MACE-MPA-0 (machine-learned potential) run on trigonal CdHgZnS3 in P3m1, #156 (remark: without LO-TO splitting) finished: top optical phonon = 295 cm-1